Simulation summary

According to r2SCAN, an O atom (bonded to 1 In, 1 Ga and 1 Zn; 2.32 Å from the defect) at an O vacancy holding one H (charge -1; as H on metal; the missing O was bonded to 2 Ga and 1 Zn; nearest metals Ga at 1.4 Å, Ga at 1.4 Å, Zn at 1.9 Å, Ga at 3.8 Å and In at 3.8 Å) in amorphous InGaZnO4 of low density (5.24 g/cm³) (remark: not checked against measurements; a learned potential made the glass; metals trap two of the electrons, and in HSE06 such forms are almost never as stable as charge +1; without the cell's charged background, about 0.2 eV higher per unit of positive charge; with the core hole its sign may differ) has an initial-state O 1s core-level shift (CLS) from the mean O binding energy in the defect-free film of 0.53 eV and an O 1s BE shift (initial state only, same atom, defective minus pristine) of -0.10 eV.